Computed values

r²SCAN+rVV10 predicts that the reaction La-O + NH3 → La-NH2 + H-O of one molecule with one La-O bond in La2Si2O7 with an amorphous structure (at one 2.16 Å bond picked for a low transition state and for a low product, with the attacked La bonded to 6 O, and the leaving O to 3 La at angles of 127° and 138° to the bond, before the molecule comes) (remark: a learned potential made the glass) has a q_Bader(attacked La) of 2.17 e and a QTAIM charge of the leaving O atom of -1.31 e.